DFT-r2SCAN run on Ir3Si [I4/mcm], dilute B solute on Si's site finished: heat of solution at saturation = 1.20 eV, change of volume = -4.0 Å³ per solute atom